DFT results

## an isolated pair of neutral Si and Tc atoms, lowest electronic state found, relative to the separate atoms
scalar-relativistic LDA results
remark: not checked against measurements
pair interaction energy at an interatomic distance of 0.2 Å: 10910.8 eV
pair interaction energy at an interatomic distance of 0.25 Å: 6678.6 eV
pair interaction energy at an interatomic distance of 0.3 Å: 4366.4 eV
pair interaction energy at an interatomic distance of 0.35 Å: 3024.5 eV
pair interaction energy at an interatomic distance of 0.4 Å: 2172.6 eV
pair interaction energy at an interatomic distance of 0.45 Å: 1560.1 eV

## decomposition of CO* into C* and O* over Ru(0001) with a pre-existing adlayer of 5.9 CO/nm², 1.02 nm² cell
RPBE//rev-vdW-DF2 results
remark: not checked against measurements
reaction energy for separately adsorbed reactants and products: 0.36 eV

## zinc-blende GaP in F-43m, S on P's site, charge +1, no free-carrier scattering, 1e20 defects/cm³
r2SCAN + T-matrix and Boltzmann transport results
remark: this method missed its lab check on dopants that give free carriers
average phonon-defect relaxation rate 1/τ at 0.5 THz, mass mismatch only: 2.2e-06 ns⁻¹
average phonon-defect relaxation rate 1/τ at 1 THz, mass mismatch only: 3.8e-05 ns⁻¹
average phonon-defect relaxation rate 1/τ at 1.5 THz, mass mismatch only: 0.00022 ns⁻¹
average phonon-defect relaxation rate 1/τ at 2 THz, mass mismatch only: 0.00092 ns⁻¹
average phonon-defect relaxation rate 1/τ at 3 THz, mass mismatch only: 0.0090 ns⁻¹

## polar orthorhombic (Pca21) ZrO2 with Gd on 6.25% of the cation sites and compensating vacancies on 1.56% of the O sites, stress-free, one quasi-random Zr30Gd2O63 cell, uniform polarization reversal with oxygen crossing the cation planes, through Pbcm
r2SCAN+rVV10 results
average relative displacement of anions and cations on polarization reversal: 0.735 angstrom
effective anion charge averaged over the switching path: -2.01 e

## OH on Se's site in free-standing monolayer 2H-MoSe2
HSE results
remark: the spin is unsure; such sites, shapes and spins missed their lab check
total spin magnetisation (q = -1): 2 Bohr magnetons

## As dangling bond (backed by one Al, one Ga and one In) with added Cl near the interface of Al2O3 on As-terminated In0.5Ga0.5As(001), 0.8 Å into the In0.5Ga0.5As from interface 2, the lower As-terminated (001) face of In0.5Ga0.5As against Al2O3
TASK results
remark: one site in one model; one charge is only metastable; a lower structure may be missing; the passivant doesn't stay bonded at the defect; includes a wider rearrangement of the stack; the defect moves or rebonds away from this site; the same calculation in HSE06 missed its lab check
-1/-2 CTL relative to the In0.5Ga0.5As VBM: -0.15 eV

## gas-phase reaction Al(CH3CH(CH3)O)(C2H5)2 → Al(C2H5)2(CH3) + CH3CHO
RPBE//PBE0-D3(BJ) results
remark: the same calculation in ωB97M-V missed its lab check on main-group barriers
enthalpy of activation at 298 K for a single step: 143.8 kJ mol⁻¹

## amorphous In-Ga-Zn oxide (In:Ga:Zn = 5:1:6), Zn atom (bonded to 4 O; 3.90 Å from the defect) at interstitial H (charge -1; as H on metal; nearest metals Zn at 1.6 Å, Zn at 1.7 Å, In at 2.7 Å, In at 3.4 Å and Ga at 3.6 Å)
r²SCAN results
remark: such values missed their lab check; a learned potential made the glass; usually not the lowest form at this charge; includes a lasting rearrangement of the glass
⁶⁷Zn quadrupole coupling constant (C_Q): -18.4 MHz
quadrupolar asymmetry: 0.77